Calculated properties

HSE06 on r2SCAN geometries gives an O atom (bonded to 3 In and 1 Ga; 3.18 Å from the defect) at an O vacancy (charge 0; the missing O was bonded to 2 Ga; nearest metals Ga at 1.6 Å, Ga at 1.7 Å, Ga at 2.6 Å, In at 3.3 Å and In at 3.5 Å) in amorphous In-Ga oxide (In:Ga = 1:2) (remark: such values missed their lab check; a learned potential made the glass) a C_Q(¹⁷O) of 1.55 MHz. HSE06 on r2SCAN geometries gives an O atom (bonded to 3 In at 2.09 to 2.12 Å) in amorphous In-Zn-O with In:Zn = 2:1 (quenched structure 6, no defects) (remark: such values missed their lab check; a learned potential made the glass) a C_Q(¹⁷O) of 5.23 MHz. r2SCAN meta-GGA predicts that an O atom (bonded to 3 Ga; 3.07 Å from the defect) at an O vacancy (charge +2; the missing O was bonded to 3 Ga; nearest metals Ga at 1.9 Å, Ga at 1.9 Å, Ga at 2.0 Å, Ga at 3.5 Å and Ga at 3.6 Å) in amorphous In-Ga-O with In:Ga = 1:5 (remark: such values missed their lab check; a learned potential made the glass) has a C_Q(¹⁷O) of 6.13 MHz and a quadrupolar asymmetry of 0.86. r2SCAN meta-GGA predicts that an O atom (bonded to 2 In and 2 Ga; 2.97 Å from the defect) at an O vacancy (charge +2; the missing O was bonded to 1 In, 2 Ga and 1 Zn; nearest metals In at 2.4 Å, Ga at 2.5 Å, Zn at 2.7 Å, Ga at 2.8 Å and Zn at 3.2 Å) in amorphous In-Ga-Zn oxide (In:Ga:Zn = 1:4:1) (remark: such values missed their lab check; a learned potential made the glass; includes a lasting rearrangement of the glass) has a C_Q(¹⁷O) of 1.35 MHz and a quadrupolar asymmetry of 0.58. LAK on r2SCAN geometries gives an O atom (bonded to 3 Ga; 2.73 Å from the defect) (the higher in coupling of 2 such) at an O vacancy with one H 2.9 Å away (charge -1; as H on metal; the missing O was bonded to 3 Ga; the metals nearest to the vacant site are Ga at 1.5 Å, Ga at 1.6 Å, Ga at 2.1 Å, Ga at 3.1 Å and Ga at 3.5 Å) in amorphous Ga-Zn-O with Ga:Zn = 5:1 (remark: such values missed their lab check; a learned potential made the glass; metals trap two of the electrons) a C_Q(¹⁷O) of 5.43 MHz. HSE06 on r2SCAN geometries gives an O atom (bonded to 2 Ga and 1 Zn; 2.99 Å from the defect) at an O vacancy holding one H (charge +1; as H on metal; the missing O was bonded to 3 In; nearest metals In at 2.0 Å, In at 2.1 Å, In at 2.4 Å, Ga at 3.1 Å and Zn at 3.3 Å) in amorphous In-Ga-Zn oxide (In:Ga:Zn = 2:3:1) (remark: such values missed their lab check; a learned potential made the glass) a C_Q(¹⁷O) of 5.98 MHz. r2SCAN meta-GGA gives an O atom (bonded to 2 Ga and 1 Zn; 3.46 Å from the defect) at interstitial H (charge +1; as a hydroxyl; nearest metals Ga at 2.5 Å, Ga at 2.5 Å, Ga at 3.3 Å, Zn at 3.4 Å and Ga at 3.5 Å) in amorphous In-Ga-Zn-O (In:Ga:Zn = 1:3:2) (remark: such values missed their lab check; a learned potential made the glass) a C_Q(¹⁷O) of 5.57 MHz and a quadrupolar asymmetry of 0.07. HSE06 on r2SCAN geometries predicts that an O atom (bonded to 1 In, 1 Ga and 1 Zn; 3.92 Å from the defect) at interstitial H (charge +1; as a hydroxyl; nearest metals Ga at 2.4 Å, Zn at 2.6 Å, In at 2.7 Å, Ga at 3.2 Å and Zn at 3.3 Å) in amorphous InGaZnO4 of low density (4.75 g/cm³) (remark: such values missed their lab check; a learned potential made the glass; includes a lasting rearrangement of the glass) has a C_Q(¹⁷O) of 5.67 MHz.